{"formula": "Σ3 coincidence site lattice (CSL) boundary on the (111) plane of Mo", "xc": "LDA (SIESTA, on a learned potential's structure, basis: double-ζ polarised, mesh ang: 28, reach ang: 10, transmission mesh ang: 130)", "area-specific resistance [fΩ m²]": 0.726}
{"formula": "P-decorated (10-12) grain boundary of Ru (interstitial site no. 2)", "xc": "r2SCAN (VASP, on a learned potential's structure, cutoff ev: 450, mesh ang: 32, semicore: True)", "GB segregation energy E_seg per defect [eV]": -1.11}
{"formula": "copper (111) surface with adsorbed O from an O2 exposure of 10 × 10⁻⁶ Torr·s at 450 K", "xc": "r2SCAN (VASP)", "differential O adsorption energy at the final coverage [eV]": -1.71, "average E_ads of O [eV]": -1.76}
{"formula": "O/Rh/Ir/Rh(111) at +1% strain", "xc": "the mean of r2SCAN and BEEF-vdW", "adsorption energy E_ads of O at 1/4 monolayer [eV]": -1.97, "E_ads(O) from 1/4 to 1/2 ML [eV]": -1.58, "adsorption energy E_ads of the O added between 1/2 and 1 ML [eV]": -0.78, "energy to exchange the top two layers with adsorbed oxygen [eV/atom]": 0.24}
{"formula": "Sb diffusion via the Si²⁺-Si³⁺-O pathway at a SiO2/Si(001) interface (model B, entry 6: d(Si-Si) = 2.32 Å, ∠Si-O-Si = 137°)", "xc": "HSE06 (VASP, on relaxed structures, arrangements: 3, test path: True)", "migration barrier Em [eV]": 0}
{"formula": "Si⁰–Si²⁺–O diffusion pathway for phosphorus at the interface between (111) silicon and SiO2 (model A, entry 8: Si–Si = 2.41 Å, Si–O–Si = 130°)", "xc": "HSE06 (CP2K, on relaxed structures)", "energy change ΔE of the diffusion jump [eV]": 1.08}
{"formula": "As_Si at the a-Ti0.50Si0.50/Si contact (plane 3, site 1, 4 Si neighbours, sample 17)", "xc": "HSE06 with spin–orbit coupling", "energy of segregation from the bulk [eV]": -0.63, "electron barrier height shift [eV]": -0.471}
{"formula": "(HO)3Si-OH undergoing exchange with COF2", "xc": "CCSD(T) at the basis limit", "ΔE‡ [eV]": 1.254, "ΔE_rxn [eV]": -0.794}
{"formula": "O hopping along O-Ge(for Si⁴⁺)-O in amorphous SiO2, model A (around 49: Si-O-Si 131° and 146°) at -2.2% strain", "xc": "r2SCAN (VASP, on a learned potential's structure, spin orbit: False)", "migration barrier Em [eV]": 1.71}
{"formula": "Mo Σ5(310) grain boundary with substitutional S at the loose site in a 2-fold supercell", "xc": "r2SCAN (our DFT code, on a learned potential's structure, mesh ang: 32)", "GB segregation energy E_seg per defect [eV]": -1.86}
{"formula": "B_Si at the a-Ti0.50Si0.50/Si contact (plane 5, site 1, 4 Si neighbours, sample 23)", "xc": "r2SCAN (our DFT code, on VASP's structure)", "energy of segregation from the bulk [eV]": -0.33, "electron barrier height shift [eV]": 0.860}
{"formula": "O/Tc/W/Tc(0001) at +7.5% strain", "xc": "PET-MAD (a learned potential)", "adsorption energy E_ads of O at 1/4 monolayer [eV]": -4.69, "E_ads(O) from 1/4 to 1/2 ML [eV]": -4.62, "adsorption energy E_ads of the O added between 1/2 and 1 ML [eV]": -3.85, "ν⊥(O) at 1/4 ML [cm^-1]": 485}
{"formula": "S-decorated (11-22) grain boundary of Ru (interstitial site no. 2)", "xc": "PET-MAD (a learned potential)", "GB segregation energy E_seg per defect [eV]": 0.75, "GB excess volume [Å]": 0.876}
{"formula": "O/Pt(1 ML)/Ru(0001) (30 L O2 dosed at 400 K)", "xc": "BEEF-vdW (VASP)", "differential O adsorption energy at the final coverage [eV]": -0.30, "average E_ads of O [eV]": -0.25}
{"formula": "In-doped a-Ti0.33(Si,Ge)0.67/Si0.5Ge0.5 contact (sample 4, dopant on Ge site 4 in plane 3, next to 1 Ti, 1 Ge and 3 Si)", "xc": "r2SCAN (VASP, relaxed, cutoff ev: 450, datasets: semicore, force limit: 0.015, spin orbit: False)", "energy of segregation from the bulk [eV]": -0.63, "electron barrier height shift [eV]": 0.447, "excess volume introduced by the dopant [Å3]": 5.20}
{"formula": "O/Co/Co/Cu(111)", "xc": "the mean of r2SCAN and BEEF-vdW", "adsorption energy E_ads of O at 1/4 monolayer [eV]": -2.64, "energy to exchange the top two layers with adsorbed oxygen [eV/atom]": 0.00}
{"formula": "substitutional Ga on Ge site 9 (5 Ti, 1 Ge and 2 Si neighbors) in the amorphous Ti0.50(Si,Ge)0.50 contact film on Si0.5Ge0.5 (sample 4)", "xc": "r²SCAN", "excess volume introduced by the dopant [Å3]": 0.993, "energy retained once the dopant has been removed [eV]": 0.00013, "magnitude of the residual volume change after removing the dopant [Å3]": 0.19}
{"formula": "Σ3(111) molybdenum grain boundary with oxygen segregated to interstitial site 1", "xc": "PET-MAD (a learned potential)", "GB segregation energy E_seg per defect [eV]": -2.36, "GB excess volume [Å]": 0.385}
{"formula": "H3Si–NH2 bond insertion by SiH2", "xc": "MP2 (Psi4)", "prereactive complex binding energy [kJ/mol]": 98.47, "barrier to insertion [kJ/mol]": -48.54, "product energy relative to separated reactants [kJ/mol]": -224.68}
{"formula": "Σ9(221) boundary in copper with sulfur segregated to interstitial site 1", "xc": "LDA (SIESTA, on a learned potential's structure, basis: double-ζ polarised, mesh ang: 28, transmission mesh ang: 130)", "area-specific resistance [fΩ m²]": 0.743}
{"formula": "oxygen on a monolayer of Pt on Ir(111), after 10 L of O2 at 450 K", "xc": "kinetic Monte Carlo on the mean of r2SCAN and BEEF-vdW", "oxygen coverage θO [ML]": 0.00}
{"formula": "Sn substituting for Si on the film side of the interface between Si and amorphous Ti0.50Si0.50 (sample 7, site 1, coordinated by 3 Ti and 2 Si)", "xc": "r²SCAN", "excess volume introduced by the dopant [Å3]": 5.74, "energy retained once the dopant has been removed [eV]": 0.0014, "magnitude of the residual volume change after removing the dopant [Å3]": 0.38}
{"formula": "rhodium (111) surface with adsorbed O from an O2 exposure of 1000 × 10⁻⁶ Torr·s at 250 K", "xc": "r2SCAN (VASP)", "differential O adsorption energy at the final coverage [eV]": -1.55, "average E_ads of O [eV]": -1.85}
{"formula": "selenium impurity occupying germanium site 3 in plane 4, surrounded by 1 Ge and 3 Si, at an amorphous Ti0.50(Si,Ge)0.50 contact on Si0.5Ge0.5 (sample 4)", "xc": "r²SCAN", "excess volume introduced by the dopant [Å3]": 7.92, "energy retained once the dopant has been removed [eV]": 0.00020, "magnitude of the residual volume change after removing the dopant [Å3]": 1.1}
{"formula": "(31-40) ruthenium grain boundary (form 2) containing an interstitial carbon impurity at position 1", "xc": "r²SCAN", "GB segregation energy E_seg per defect [eV]": -1.12, "GB excess volume [Å]": 0.452}
{"formula": "the insertion of C(OH)2 into H3C-SiH3", "xc": "CCSD(T) at the basis limit", "barrier to insertion [kJ/mol]": 111.24, "product energy relative to separated reactants [kJ/mol]": -136.10, "singlet–triplet splitting of the attacking species [kJ/mol]": 247.42}
{"formula": "Rh Σ9(221) GB + B_i (site 1) + N_i (site 2) + S_i (site 3)", "xc": "r2SCAN (our DFT code, on a learned potential's structure)", "area-specific resistance [fΩ m²]": 0.815}
{"formula": "Al for Ge in plane 1 (site 2, with 3 Ti, 2 Ge and 1 Si as neighbours) at a contact of amorphous Ti0.50(Si,Ge)0.50 on Si0.5Ge0.5, sample 10", "xc": "r2SCAN (VASP, relaxed)", "energy of segregation from the bulk [eV]": -0.28, "electron barrier height shift [eV]": 0.088, "excess volume introduced by the dopant [Å3]": -1.35}
{"formula": "Sb diffusion path Se–O–Si⁴⁺ across bridge 6 (∠Si–O–Si = 131°) in Si(110)/SiO2 interface model A with Se substituting for Si³⁺", "xc": "HSE", "remark": "the structure didn't stay intact", "energy change ΔE of the diffusion jump [eV]": -0.05}
{"formula": "rhenium (0001) surface with adsorbed O from an O2 exposure of 3 × 10⁻⁶ Torr·s at 200 K", "xc": "kinetic Monte Carlo on BEEF-vdW (VASP)", "oxygen coverage θO [ML]": 0.63}
{"formula": "substitutional Sb on Si site 1 (3 Ge and 1 Si neighbors) in layer 4 of the a-Ti0.50(Si,Ge)0.50/Si0.5Ge0.5 interface (sample 7)", "xc": "HSE06 with spin–orbit coupling", "energy of segregation from the bulk [eV]": -0.46, "electron barrier height shift [eV]": -1.278}
{"formula": "In in a void of the film (site 1, with 2 Ti and 8 Si as neighbours) at a contact of amorphous Ti0.50Si0.50 on Si, sample 1", "xc": "r²SCAN", "excess volume introduced by the dopant [Å3]": 19.1, "energy retained once the dopant has been removed [eV]": 0.00066, "magnitude of the residual volume change after removing the dopant [Å3]": 0.10}